MACE-MPA-0 (machine-learned potential) run on F6 Li1 Ru1 (R3̄, rhombohedral) finished: volume = 14 Å³ per atom
GFN1-xTB (tight binding) run on Ga5P4As (I-4m2) finished: volume = 23 Å³ per atom